Computed values

We ran r2SCAN+U+rVV10 on MnMoBr6 (space group R3) and found that its average volume per atom is 28 Å³/atom.
When Ca3Ir4Sb4 (space group I-43m) is calculated with DFT (r2SCAN), the maximum local magnetic moment is 0.32 μ_B, the spontaneous magnetization is 0.09 T, the Fermi-level spin polarization magnitude is 83 % and the energy of the lowest non-ferromagnetic order relative to the ferromagnetic state is 9 meV per magnetic atom.